{"compound": "orthorhombic antipolar Hf0.5Zr0.5O2 (space group No. 61, Pbca) containing bismuth on 18.8% of its cation sites and charge-balancing oxygen vacancies on 4.69% of its O sites", "system": "zero stress, one Hf13Zr13Bi6O61 special quasirandom structure (SQS)", "method": "HSE06 on r2SCAN+rVV10 geometries", "remark": "not checked against measurements", "energy relative to the polar Pca21 phase [meV per formula unit]": 13.7}
{"compound": "ZrO2 + 3.12 at.% La + 3.12 at.% Ta (cation basis), orthorhombic Pbca, antipolar", "system": "zero stress, one Zr30LaTaO64 special quasirandom structure (SQS)", "method": "DFT (LDA)", "remark": "not checked against measurements", "energy relative to the polar Pca21 phase [meV per formula unit]": -14.4}
{"compound": "baddeleyite-type (P21/c) HfO2 with 1.56% of O sites left empty and no charge compensation of the vacancies", "system": "Hf32O63 periodic cell, no epitaxial constraint, relaxed lattice", "method": "HSE06 on r2SCAN+rVV10 geometries", "remark": "not checked against measurements", "energy relative to the polar Pca21 phase [meV per formula unit]": -63.6}
{"compound": "Hf0.5Zr0.5O2 + 12.5 at.% La + 12.5 at.% Ta (cation basis), orthorhombic Pbca, antipolar", "system": "zero stress, one Hf12Zr12La4Ta4O64 special quasirandom structure (SQS)", "method": "DFT (LDA)", "remark": "not checked against measurements; the polar phase is strongly distorted", "energy relative to the polar Pca21 phase [meV per formula unit]": -8.0}
{"compound": "Sc-substituted Pbca HfO2 (6.25% of cation sites) carrying both compensating (1.56%) and uncompensated (3.12%) vacancies on the O sublattice", "system": "zero stress, one Hf30Sc2O61 special quasirandom structure (SQS)", "method": "DFT (LDA)", "remark": "not checked against measurements", "energy relative to the polar Pca21 phase [meV per formula unit]": -16.2}
{"compound": "orthorhombic antipolar ZrO2 (space group No. 61, Pbca) containing scandium on 18.8% of its cation sites and charge-balancing oxygen vacancies on 4.69% of its O sites", "system": "zero stress, one Zr26Sc6O61 special quasirandom structure (SQS)", "method": "HSE06 on r2SCAN+rVV10 geometries", "remark": "not checked against measurements; a more distorted form of the stress-free polar phase is lower", "energy relative to the polar Pca21 phase [meV per formula unit]": -24.2}
{"compound": "charge-compensated Bi-doped tetragonal ZrO2 (P42/nmc) with Bi on 6.25% of cation sites and vacancies on 1.56% of O sites", "system": "zero stress, one Zr30Bi2O63 special quasirandom structure (SQS)", "method": "DFT-PBEsol", "remark": "the same calculation in r2SCAN+rVV10 missed its lab check", "energy relative to the polar Pca21 phase [meV per formula unit]": 9.9}
{"compound": "vacancy-compensated Pb-doped HfO2 (monoclinic, P21/c) with 6.25% Pb on cation sites and 3.12% vacancies on O sites", "system": "zero stress, one Hf30Pb2O62 special quasirandom structure (SQS)", "method": "DFT (r2SCAN)", "remark": "not checked against measurements", "energy relative to the polar Pca21 phase [meV per formula unit]": -24.4}